Computed values

Q: What does SCAN give for SiSCl₂ (space group Pna2₁, #33)?
A: The magnetic moment is 0.00 μ_B/atom.

Task: estimate the r²SCAN result for NiCu₆Sn (space group Pmma, #51).
Answer: magnetic moment 0.00 μ_B/atom